DFT results

## [VO(NH<sub>3</sub>)(H<sub>2</sub>O)<sub>4</sub>]²⁺ dissolved in water, doublet state, octahedral geometry
ωB97M-V/SMD//B3LYP-D4 with no outer waters results
Wiberg index of the vanadium–ammine bond: 0.43
V–oxo Wiberg bond index: 2.17
smallest Wiberg bond order among the V–OH2 bonds: 0.17
V–H₂O Wiberg bond order (highest value): 0.34

## 4H-CSi, N<sub>C</sub>-Mg<sub>Si</sub> pair, 4H polytype, charge -1, Cs symmetry, local vibrational mode: the highest of 2, in a phonon gap
r²SCAN results
mode kinetic energy fraction on the defect N: 0.55
fraction of the mode's kinetic energy on a Si atom 1.82 Å from the defect's N atom (larger fraction of 2 such atoms): 0.08
lower of the kinetic energy distribution (KED) fractions for the 2 silicon atoms 1.82 Å from the defect's nitrogen: 0.07
angle between the c axis and the displacement of the defect N atom: 88 °

## otherwise clean silicon (001)-(2×1) surface, reaction CH3* → CH2* + H* (decomposition of an adsorbed fragment; the group's H moves to a surface Si atom that is two bonds from its site, and its C atom bonds to a surface Si atom that is bonded to its site) at the two atoms of one dimer (Si-CH3 and Si-H), surface supercell of 2.36 nm²
transition-state theory on RPBE//r2SCAN+rVV10 results
remark: r2SCAN+rVV10 missed its lab check on barriers; a bare dimer is flat rather than buckled in some state; a state with two lone dangling bonds may have a lower, spin-polarized form
log10 of the rate constant in s⁻¹ at 400 °C: -2.2
log10 of the rate constant in s⁻¹ at 600 °C: 1.3
log10 of the rate constant in s⁻¹ at 800 °C: 3.5
log10 of the rate constant in s⁻¹ at 1000 °C: 5.0

## an O vacancy near the interface of amorphous HfO2 on amorphous InGa3Zn2O8, 0.7 Å into the amorphous InGa3Zn2O8 from interface 1, total charge 0, reaction: the O vacancy + H2 → 2 H on its cations
RPBE results
remark: one path at one site in one model; an end point may not be fully relaxed; the products have a lower arrangement; not checked against measurements
energy difference between final and initial states, E<sub>f</sub> − E<sub>i</sub>: 1.06 eV

## free pair of neutral nitrogen and rhenium atoms, most stable electronic state found within the spin-unrestricted approach
scalar-relativistic r2SCAN results
number of excess majority-spin electrons at a distance of 0.2 Å: 0.00
number of excess majority-spin electrons at a distance of 0.25 Å: 0.00
number of excess majority-spin electrons at a distance of 0.3 Å: 0.00
number of excess majority-spin electrons at a distance of 0.35 Å: 0.00
number of excess majority-spin electrons at a distance of 0.4 Å: 0.00
number of excess majority-spin electrons at a distance of 0.45 Å: 0.00

## Zr single atom + V_S(top) in free-standing 1H-MoS<sub>2</sub> monolayer, adsorbed from below
r2SCAN+rVV10 results
remark: this method missed its lab check
height above the mid-plane of the sheet: -3.14 Å

## gaseous Zr(NH2)2, name: diamidozirconium
ωB97M-V//ωB97X-D3(BJ) results
remark: not checked against measurements
first VDE of the corresponding monoanion: 0.59 eV

## clean Ru(0001), Mo atom (bonded to 2 O and 2 Cl, and to Ru of the surface) of intact adsorbed MoO2Cl2, areal coverage of 0.99 per square nanometer
r2SCAN ΔSCF on r2SCAN+rVV10 geometries results
remark: its lab check passed, but had no case like this; partly dissociated, with a bond stretched by over 18%; its calibration, in a metal, may not carry over; at best metastable, as a reacted form is lower; less sure for a transition metal in a compound
E<sub>B</sub>(Mo 3d5/2) (E<sub>F</sub> = 0, calibrated to one experimental line): 229.06 eV